trigonal In6P3As2Sb (space group P3m1, No. 156) ((0001)-plane biaxial strain: -1.5%, cell clamped out of plane) was studied in PBE0, where its calculated minimum vertical band gap equals 0.632 eV.

Ca3PCl3 perovskite was studied in WC, where its calculated minimum vertical band gap equals 1.663 eV.

Within rev-vdW-DF2, tetragonal YInAlN3 (space group P4mm, No. 99) (remark: doubtful: the gap is so narrow that the bands may be crossed or inverted) is found to have a calculated minimum vertical band gap of 0.291 eV.

A sheet of PbIn2Te4 (constrained to the PbBi2Te4 lattice) was studied in HSE06, where its calculated minimum vertical band gap equals 1.053 eV.